Computed values

formula & symmetry & system & theory & surface energy σ [J/m2] \\
\hline
YSc2InN4(100) & No. 139 & 11.6 Å thick film & GGA-PBEsol & 1.0 \\